| Crystal | Case | Method | Remark | C 1s XPS peak position on a binding-energy scale zeroed at the adsorbate-free surface's vacuum level and calibrated with one measured line [eV] |
|---|---|---|---|---|
| low-cristobalite SiO2 (101) facet terminated by single silanols at 4.9/nm² | C atom (in C2F4; bonded to 2 F and C, and to Si of the surface) of reacted C2F4 (turned into C2HF4O (with OH from the slab, on Si)), coverage 0.61 per nm² | HSE06 ΔSCF on r2SCAN+rVV10 geometries | its lab check passed, but had no case like this; other products may be lower | 295.02 |